DFT results

Task: estimate the r2SCAN meta-GGA result for Li2GeMoN4 [I-4].
Answer: mean electron mass 0.61 m_e

Task: estimate the WC result for rock-salt MgSe.
Answer: volume 20.3 Å³/atom